Simulation summary

r²SCAN+U+rVV10 gives MnTiF6·6H2O (space group R-3) a heat capacity per unit mass at constant volume and 298 K of 1.19 kJ/(kg K).

r2SCAN meta-GGA gives ScSbO4 (space group Cmmm) a heat capacity per unit mass at constant volume and 298 K of 0.474 kJ/(kg K).